In3O in P-3m1 by anisotropic Eliashberg theory in PBEsol → superconducting temperature by anisotropic Eliashberg theory 5.2 K
Li2ScTiB6 in P-6m2 by anisotropic Eliashberg theory in PBEsol → superconducting temperature by anisotropic Eliashberg theory 21.3 K
Ba4HgSi in P2_1/m by anisotropic Eliashberg theory in PBEsol → superconducting temperature by anisotropic Eliashberg theory 1.8 K
Ti5Sn2H8 in P4/mmm by anisotropic Eliashberg theory in PBEsol → superconducting temperature by anisotropic Eliashberg theory 0.8 K